Simulation summary

According to r²SCAN with HSE06 band edges, $\mathrm{Li_{Mg}}$ in Ca$_{3}$MgO$_{4}$ [Cmmm] (in the growth that favours it most) (remark: further charges may be stable) has a defect formation energy at the valence band maximum (q = +1) of 1.39 eV, a defect formation energy at the valence band maximum (q = 0) of 1.06 eV and a defect formation energy at the valence band maximum (q = -1) of 1.87 eV.
At the HSE06 level, the ($\mathrm{Si_{C}}$–$\mathrm{As_{C}}$) defect complex in C [Fd-3m] shows a net spin moment at charge +1 of 0 μB and a net spin moment at charge -1 of 0 μB.
At the r2SCAN level, a CrSn$_{2}$(011) slab [Fddd] (outermost layer Sn, subsurface Cr) shows a half the trace of the surface stress tensor (tensile positive) of 0.9 N/m.
According to HSE06, S on As's site next to Zn on Ga's site in CuAu-I ordered InGaAs2 [P-4m2] (an ordered alloy) has a net spin moment at charge 0 of 0 μB.